Zn-doped polar orthorhombic ZrO2 (Pca2₁) with Zn on 3.12% of cation sites and charge-compensating vacancies on 1.56% of O sites ((111) film at 0% biaxial strain, one quasi-random Zr31ZnO63 cell, uniform polarization reversal through the tetragonal structure) was studied in r²SCAN+rVV10 (remark: not checked against measurements), where its energy barrier for polarization reversal equals 29.5 meV per formula unit, its ΔE(reversed − initial), same dopant site occupancy equals 8.0 meV per formula unit, its spontaneous polarisation along c, taken as half the switched charge equals 48.8 μC/cm2 and its out-of-plane Ps equals 28.5 μC/cm2.